{"formula": "hafnium niobium tungsten carbide HfNbWC₃", "sg": "P3m1", "case": "(112̄0) slab, d_slab = 4.7 Å", "xc": "r²SCAN+D3(BJ)", "work function φ [eV]": 3.95}
{"formula": "yttrium platinum aluminum silicide Y₃PtAl₃Si₂", "sg": "P6̄2m", "case": "(101̄0) slab, d_slab = 11.8 Å", "xc": "MS-B86bl", "work function φ [eV]": 2.80}